Calculated properties

DFT-PBE run on NiIrSi2 in P4mm, no. 99 finished: V/N = 13 A^3/atom
DFT (r2SCAN) run on HgCdSe2 in P3m1 finished: V/N = 29 A^3/atom